Q: What does r2SCAN meta-GGA give for Y5Ge4 [No. 64]?
A: The electrons per atom (filled shells, Y 4d) is 2.0, the band centre from the Fermi level (filled shells, Y 4d) is -2.05 eV, the electrons per atom (filled shells, Ge 4s) is 1.4, the band centre from the Fermi level (filled shells, Ge 4s) is -8.10 eV, the electrons per atom (filled shells, Ge 4p) is 3.2 and the band centre from the Fermi level (filled shells, Ge 4p) is -1.92 eV.

Task: estimate the r2SCAN meta-GGA result for NbWMo2 [No. 225].
Answer: electrons per atom (filled shells, Nb 4d) 4.2, band centre from the Fermi level (filled shells, Nb 4d) -2.47 eV, electrons per atom (filled shells, W 5d) 4.8, band centre from the Fermi level (filled shells, W 5d) -2.65 eV, electrons per atom (filled shells, Mo 4d) 5.2 and band centre from the Fermi level (filled shells, Mo 4d) -2.48 eV